{"formula": "single gas-phase pair of neutral S and V atoms", "case": "in the lowest electronic state located", "xc": "scalar-relativistic r2SCAN", "ΔE from the lowest to the next-lowest electronic configuration found at R = 0.9 Å [eV]": 0.44, "ΔE from the lowest to the next-lowest electronic configuration found at R = 1 Å [eV]": 0.19, "ΔE from the lowest to the next-lowest electronic configuration found at R = 1.1 Å [eV]": 0.03, "ΔE from the lowest to the next-lowest electronic configuration found at R = 1.2 Å [eV]": 0.01, "ΔE from the lowest to the next-lowest electronic configuration found at R = 1.3 Å [eV]": 0.04, "ΔE from the lowest to the next-lowest electronic configuration found at R = 1.4 Å [eV]": 0.06}
{"formula": "D024 HfPt3", "sg": "P63/mmc", "case": "r2SCAN structure", "xc": "r2SCAN + Boltzmann transport with a constant relaxation time", "remark": "this method missed its lab check on Hall coefficients for a constant mean free path; a component's sign depends on the scattering that is assumed", "ordinary R_H (B ∥ a, B → 0, 295 K) [×10⁻¹⁰ m³/C]": 23.4, "low-field ordinary Hall coefficient R_H at 295 K for B ∥ c [×10⁻¹⁰ m³/C]": 89.5, "ordinary Hall effect (OHE) coefficient averaged over orientations at 295 K (weak field, negative for electrons) [×10⁻¹⁰ m³/C]": 45.4}
{"formula": "aqueous conversion of [Cu(C10H12N2O8)(H2O)]³⁻ (distorted trigonal bipyramidal, singlet, ligand bound by 2 amine N and 2 carboxyl O) to [Cu(C10H12N2O8)]³⁻ (trigonal bipyramidal, singlet, ligand bound by 2 amine N and 3 carboxyl O)", "case": "balanced by liquid water; ligand, in any protonation state: ethylenediaminetetraacetate", "xc": "r2SCAN-D4/SMD//B3LYP-D4 with no outer waters", "remark": "not checked against measurements", "change in standard Gibbs free energy at 25 °C [kJ mol⁻¹]": -2.6}
{"formula": "4H-SiC", "sg": "P63mc", "case": "Cu on Si's site, 4H polytype, charge +1, spin 1, on the hexagonal site of Si, about C1 symmetry, nucleus: Si with 4 C at 1.87 to 1.89 Å, 1.87 Å from the atom with the most spin", "xc": "r2SCAN on HSE06 geometries", "remark": "the isotropic part lacks core polarization", "Si-29 contact hyperfine constant [MHz]": 8.37, "A_dip(²⁹Si) (A∥ = A_iso + 2A_dip) [MHz]": -0.35}
{"formula": "adsorbed Cu monomer on TiN(111) with a full NH overlayer that continues the N sublattice", "xc": "transition-state theory on RPBE", "remark": "the same calculation in r2SCAN+rVV10 missed its lab check on barriers; an idealized termination; the prefactor is assumed, and may be tenfold off", "k_hop per path along the easiest direction (T = 25 °C) [s⁻¹]": 4600, "k_hop per path along the easiest direction (T = 100 °C) [s⁻¹]": 400000, "k_hop per path along the easiest direction (T = 250 °C) [s⁻¹]": 6.8e+07, "k_hop per path along the easiest direction (T = 400 °C) [s⁻¹]": 1.3e+09}
{"formula": "wurtzite GaN", "sg": "P63mc", "case": "vacancy on the nitrogen sublattice, N↑ − N↓ equivalent to 0 μB at q = +1 and 1 μB at q = 0", "xc": "DD-r2SCAN", "remark": "such values missed their lab check", "vertical photoionization energy for electron emission from charge state 0 [eV]": 1.22, "E_em for hole capture at q = 0 (vertical, if radiative) [eV]": 2.47}
{"formula": "alpha-quartz SiO2", "case": "arsenic-fluorine pair (As_{Si}–F_{O}), charge -1, spin 1/2, about C1 symmetry, nucleus: O with 1 Si at 1.58 Å and 1 As at 2.04 Å, 2.04 Å from the atom with the most spin", "xc": "r2SCAN on HSE06 geometries", "remark": "this charge is never the stable one; the sign means little, as η is near 1", "¹⁷O quadrupole coupling constant [MHz]": 2.75}
{"formula": "the aqueous cleavage of the Si-O bond of Si(OH)3-OSiH3 (a cluster model of SiO2) by water", "case": "no further explicit waters, etchant at 1 mol/L, associative path", "xc": "PBE0-D3(BJ)/SMD//B3LYP-D4", "remark": "this method missed its lab check", "G_rel of the reactant complex (RC) at 25 °C, with the infinitely separated reactants set to zero [kJ mol⁻¹]": 5.9, "relative Gibbs energy of TS1 (Si-O formation, 25 °C, separated reactants taken as zero) [kJ mol⁻¹]": 104.7, "Gibbs free energy of the intermediate (adduct) relative to the separated reactants at 25 °C [kJ mol⁻¹]": 100.0, "Gibbs energy of the Si–O cleavage/H-transfer transition state TS2 at 25 °C relative to the reactants at infinite separation [kJ mol⁻¹]": 139.4, "free energy of the product complex with respect to the isolated reactants at 25 °C [kJ mol⁻¹]": 27.4}
{"formula": "amorphous InGaZnO4 of low density (4.75 g/cm³)", "case": "In atom (bonded to 5 O; 3.70 Å from the defect) at an O vacancy holding one H (charge -1; as H on metal; the missing O was bonded to 1 In, 1 Ga and 1 Zn; nearest metals In at 1.7 Å, Zn at 1.8 Å, Ga at 2.3 Å, In at 3.7 Å and In at 4.2 Å)", "xc": "LAK on r2SCAN geometries", "remark": "such values missed their lab check, which had only other elements; a learned potential made the glass; metals trap two of the electrons, and in HSE06 such forms are almost never as stable as charge +1; the sign means little, as η is near 1", "¹¹⁵In quadrupolar coupling constant C_Q [MHz]": -206}
{"formula": "SiF2 adsorbed on Si-terminated t-WSi2(112)", "xc": "optB88-vdW//rev-vdW-DF2", "remark": "the same calculation in rev-vdW-DF2 missed its lab check", "binding energy to the surface (negative if bound) [eV]": -1.83, "formation energy w.r.t. HF(g) + SiH4(g) + H2(g) [eV]": -3.02}
{"formula": "O vacancy near the amorphous HfO2/amorphous In3GaZn2O8 interface", "case": "0.0 Å into the amorphous HfO2 from interface 2, total charge +2, reaction: H in the O vacancy + H on a nearby anion → the vacancy + H2", "xc": "r2SCAN + harmonic transition-state theory", "remark": "one path at one site in one model; the reactants have a lower arrangement; only H's modes are counted; no tunnelling; not checked against measurements", "hydrogen-to-deuterium isotope effect on the forward reaction rate at 125 °C": 2.6, "hydrogen-to-deuterium isotope effect on the forward reaction rate at 400 °C": 2.0}
{"formula": "short-circuited Cu(001)/PbZr0.5Ti0.5O3(001)/Cu(001) capacitor with a tetragonal P4mm film", "case": "17 cation planes thick, ending in (Zr,Ti)O2, ordered alloy, fcc Cu strained to fit the film, abrupt single-domain model", "xc": "r2SCAN+rVV10", "remark": "the same calculation in HSE06 missed its lab check", "φ_Bn at the interface where P points from the electrode into the film [eV]": 1.40, "E_C − E_F at the interface that the polarisation points towards [eV]": 0.32, "p-type Schottky barrier with polarisation pointing away from the interface [eV]": 1.41, "hole barrier height for polarization directed toward the interface [eV]": 2.50}
{"formula": "SiN(C(CH3)(NCH3))(CH3) adsorbed on Si-terminated IrSi(011) (axes b < a < c)", "xc": "RPBE//rev-vdW-DF2", "remark": "the same calculation in rev-vdW-DF2 missed its lab check", "formation energy relative to CH4(g), NH3(g), SiH4(g) and H2(g) [eV]": 3.35}
{"formula": "gas-phase reaction HfCpEt3 → HfCpHEt2 + C2H4", "xc": "transition-state theory on ωB97M-V", "remark": "not checked against measurements; the saddle lies below the separated products", "log10 k_uni (s⁻¹) in the high-pressure limit at 200 °C": -1.0, "log10 k_uni (s⁻¹) in the high-pressure limit at 300 °C": 1.3, "log10 k_uni (s⁻¹) in the high-pressure limit at 400 °C": 2.9}
{"formula": "RuO4 adsorbed on AlN(0001), with NH2 on three in four of the top Al atoms and NH3 on the rest", "case": "coverage 1.00 per nm², intact", "xc": "r2SCAN+rVV10", "remark": "not checked against measurements; the gap nearly closes, so it's sensitive to the cell and method; the slab has an unscreened polarization field", "ΔE_ads (negative means binding) [eV]": -0.50}
{"formula": "Ga dangling bond back-bonded to three N atoms near the interface of SiO2 on the polar faces of GaN", "case": "0.7 Å into the GaN from interface 1, the Ga face, (0001), of GaN against SiO2, total charge 0, reaction: Ga• + H2 → Ga-H + H", "xc": "RPBE + transition-state theory with a kT/h prefactor", "remark": "one path at one site in one model; the released atom ends up bonded, not free; not checked against measurements", "log10 of the ZPE-corrected forward rate constant in s⁻¹ at 125 °C": 2.8, "log10 of the ZPE-corrected forward rate constant in s⁻¹ at 400 °C": 7.2}
{"formula": "bimolecular gas-phase abstraction step CH3 + MoO2Cl2 → CH3Cl + MoO2Cl", "xc": "ωB97M-V//ωB97X-D3(BJ)", "Eckart tunneling correction factor for the highest transition state at 100 °C": 1.3, "Eckart tunneling correction factor for the highest transition state at 200 °C": 1.2, "Eckart tunneling correction factor for the highest transition state at 300 °C": 1.1, "Eckart tunneling correction factor for the highest transition state at 400 °C": 1.1}
{"formula": "CCC(a) → C2(a) + C(a) on the ruthenium (10-15) surface", "xc": "optB88-vdW//rev-vdW-DF2", "remark": "not checked against measurements", "Δ_rE for separately adsorbed species [eV]": -0.82}
{"formula": "single Bi atom on freestanding pristine monolayer 1H-MoTe2", "xc": "r2SCAN+rVV10", "remark": "not checked against measurements; assumes that the spin changes freely", "trans-sheet penetration energy barrier measured from the as-landed position [eV]": 2.23}
{"formula": "model native oxide of W: a-WO3, 4.1 OH nm⁻²", "case": "reaction C4H9S* + H2 → BuSH + H* at a full inhibitor layer of butanethiol (bound by BuSH + OH* → C4H9S* + H2O; 4.1 per nm²), in-plane cell area 1.46 nm², pressure of the gas 10 Pa", "xc": "transition-state theory on rev-vdW-DF2//r2SCAN+rVV10", "remark": "r2SCAN+rVV10 missed its lab check on layers' densities and losses; one patch of a glass that a learned potential made", "log10 of the back-reaction rate constant in s⁻¹ at 250 °C": 7.7, "log10 of the reaction probability at 250 °C": -16.9}
{"formula": "diamond cubic Si", "sg": "Fd-3m", "case": "vacancy of Si next to interstitial H, charge 0, spin 1/2, about Cs symmetry", "xc": "DD-PBE0 on HSE06 geometries", "N↑ − N↓ summed over all H atoms [electrons]": 0.05, "N↑ − N↓ summed over all Si atoms [electrons]": 0.95}
{"formula": "CCC adsorbed on Ir(111)", "xc": "r2SCAN+rVV10//rev-vdW-DF2", "remark": "the same calculation in rev-vdW-DF2 missed its lab check", "formation energy with CH4(g) and H2(g) as reference states [eV]": 5.87}
{"formula": "In2PtCa", "sg": "Cmcm", "case": "r2SCAN cell and atomic positions, with b > c > a", "xc": "HSE06", "Sharvin conductance per unit area through the (001) plane [×10¹⁵ S/m²]": 0.567, "Sharvin conductance per unit area through the (100) plane [×10¹⁵ S/m²]": 0.500, "Sharvin conductance per unit area through the (010) plane [×10¹⁵ S/m²]": 0.369, "Sharvin conductance per unit area through the (110) plane [×10¹⁵ S/m²]": 0.487, "Sharvin conductance per unit area through the (101) plane [×10¹⁵ S/m²]": 0.510, "Sharvin conductance per unit area through the (011) plane [×10¹⁵ S/m²]": 0.528}
{"formula": "amorphous Si3N4 with 4.3 NH2 and 4.3 NH per nm²", "case": "H2 adsorbed on a full inhibitor layer of benzenethiol (bound by PhSH + NH2* → C6H5S* + NH3; 3.4 per nm²), 1.16 nm² cell", "xc": "transition-state theory on rev-vdW-DF2//r2SCAN+rVV10", "remark": "r2SCAN+rVV10 missed its lab check on layers' densities and losses; one patch of a glass that a learned potential made; the slab has a lower form", "log10 of the first-order rate constant for molecular desorption in s⁻¹ at 150 °C": 12.9, "log10 of the first-order rate constant for molecular desorption in s⁻¹ at 250 °C": 12.9, "log10 of the first-order rate constant for molecular desorption in s⁻¹ at 350 °C": 12.8, "log10 of the first-order rate constant for molecular desorption in s⁻¹ at 450 °C": 12.8}
{"formula": "gas-phase reaction SeH(vinyl) → SeH2 + C2H2", "xc": "transition-state theory on ωB97M-V//PBE0-D3(BJ)", "remark": "not checked against measurements", "log10 k_uni (s⁻¹) in the high-pressure limit at 200 °C": -23.2, "log10 k_uni (s⁻¹) in the high-pressure limit at 300 °C": -16.6, "log10 k_uni (s⁻¹) in the high-pressure limit at 400 °C": -11.9}
{"formula": "180° wall between polar domains on the (11-20) plane of wurtzite Zn0.917Be0.083O", "case": "{11-20} inversion domain boundary, 240 sites, one random draw of the alloy disorder", "xc": "r2SCAN+rVV10", "a-axis lattice parameter (single domain) [angstrom]": 3.176, "single-domain lattice constant c [angstrom]": 5.131}
{"formula": "unsupported (101) nanosheet comprising 8 cationic layers of orthorhombic Pca21-ZrO2", "case": "polar axis along c, each face with 3 extra O in peroxide form per 37 Å² surface cell", "xc": "r2SCAN+rVV10", "remark": "not checked against measurements", "effective coordination number in cation layer 7, counted from the positively polarized surface": 6.4, "effective coordination number in cation layer 8, counted from the positively polarized surface": 7.0}
{"formula": "ionizing collision of an electron with a free SnF3(OH) molecule producing SnF2(OH) + F⁺ + 2e", "xc": "ωB97M-V//ωB97X-D3(BJ)", "remark": "not checked against measurements", "thermochemical threshold E_th(0 K) [eV]": 22.03}
{"formula": "an isolated pair of neutral Al and Ca atoms", "case": "lowest electronic state found, classical scattering by the repulsive part of the potential, Ca striking Al at rest, by laboratory energy", "xc": "scalar-relativistic r2SCAN", "remark": "not checked against measurements", "nuclear stopping cross section at 249 eV [eV Å²]": 399, "nuclear stopping cross section at 746 eV [eV Å²]": 626, "nuclear stopping cross section at 2485 eV [eV Å²]": 904, "nuclear stopping cross section at 7456 eV [eV Å²]": 1170}
{"formula": "clean (111) facet of Cu", "case": "reaction RuO4 → RuO3* + O* at a full inhibitor layer of 3-hexyne (bound by hexyne → C6H9* + ½ H2; 2.7 per nm²), 1.48 nm² periodic slab model", "xc": "optB88-vdW//r2SCAN+rVV10", "remark": "not checked against measurements; the inhibitors move aside, over an unknown barrier", "transition-state energy relative to the separated reactants [eV]": -2.19, "activation barrier relative to the adsorbed state [eV]": 0.63, "transition-state destabilization by the inhibitor (positive if raised), inhibited minus uninhibited surface at their respective best sites [eV]": -0.29, "reaction energy before product desorption, relative to the separated reactants [eV]": -2.42}
{"formula": "In-doped layered hexagonal Al0.75Sc0.25N (8.33% of cation sites, layers held flat)", "case": "fully relaxed Al32Sc12In4N48 supercell, one special quasi-random structure", "xc": "LDA", "remark": "not checked against measurements", "a-axis lattice constant [angstrom]": 3.410, "c [angstrom]": 4.272}
{"formula": "the reaction Ti(CH3)Cl3* + H* → Ti(CH3)Cl2* + HCl* on Al-terminated γ-TiAl(110)", "xc": "RPBE//rev-vdW-DF2", "remark": "may include the slab's own magnetism", "barrier height from the separately adsorbed reactants [eV]": 2.04}